| compound | case | theory | remark | lower limit of log10 of the uptake rate on TiN(100) over that on SiO2 at 150 °C | lower limit of log10 of the uptake rate on TiN(100) over that on SiO2 at 250 °C | lower limit of log10 of the uptake rate on TiN(100) over that on SiO2 at 350 °C | log10 of the TiN(100)/SiO2 uptake rate ratio, upper limit, at 150 °C | log10 of the TiN(100)/SiO2 uptake rate ratio, upper limit, at 250 °C | log10 of the TiN(100)/SiO2 uptake rate ratio, upper limit, at 350 °C |
|---|---|---|---|---|---|---|---|---|---|
| clean TiN(100) versus amorphous SiO2 with a surface OH density of 4.1 per nm² | initial uptake of RuO4 after the inhibitor trimethoxy(phenyl)silane (100 Pa; a full layer wherever it stays), 10 Pa precursor partial pressure | transition-state theory on r2SCAN+rVV10 (no better than guessing on published processes) | this method missed its lab check on sticking probabilities; first steps on ideal surfaces, not a film's selectivity; one patch of a glass that a learned potential made; the limits are for a further step that takes 1 s or no time; the slab has a lower form; this approach missed its lab check on selectivity; uptake on TiN(100) may be too high | 11.3 | 10.0 | 9.1 | 23.4 | 22.0 | 21.1 |